## K2MnGeF6 (10-10) [R-3], 3.5 Å film
PBEsol+U results
maximum site-projected spin moment: 4.663 μ_B

## Hf2Al (100) [I4/mcm], 10.1 Å film
HSE06 hybrid DFT results
WF: 3.20 eV

## delafossite YCuO2 [R-3m], Bi_Cu center, 1 in 13
DFT (PBEsol) results
net spin magnetisation per cell: 2 μ_B

## CuNi2AlTe4 [I-4]
PBEsol+DMFT results
calculated band gap: 0.00 eV

## Hf5Te4 (110) [I4/m], 22.5 Å film
HSE03 results
calculated band gap: 0.00 eV

## CdZn3S2Se2 [Cm]
WC results
calculated maximum bandgap in the neighbourhood of the Fermi energy: 1.374 eV
calculated energy gap between occupied and unoccupied states: 1.374 eV

## Y4N3 [Pm-3m], C_N center, 1 in 24
BLYP results
D(E) averaged from about 0.4 eV below to about 0.4 eV above E_F: 0.342 states/eV per atom

## Nb3WMo2, (010) film, about 8 Å thick ({100} on the underlying tetragonal axes)
HISS results
D(E) averaged from about 0.2 eV below to about 0.2 eV above E_F: 0.770 states/eV per atom

## tetragonal PdS, Sb_Pd center (site 2 of 3), 1 in 16
HSE06 hybrid DFT results
calculated maximum bandgap in the neighbourhood of the Fermi energy: 0.255 eV
calculated energy gap between occupied and unoccupied states: 0.000 eV
expt.: undoped PdS (P42/m): band gap 1.6 eV

## TaCoRu [Imma]
PET-OMat-S (machine-learned potential) results
bulk modulus B_0: 247 GPa

## MgCu2SnTe4 [I-42m], Ga_Sn center, 1 in 4
r2SCAN meta-GGA results
cell parameter a: 6.186 Å
c-axis length: 12.35 Å
average distance from the dopant site to its 4 nearest neighbors: 2.648 Å
relative change in volume per atom: -1.512 %

## Zr6CO2, (10-10) film, about 15 Å thick (on the ordered crystal's own axes), with Se for the outermost O
HSEsol results
WF: 3.65 eV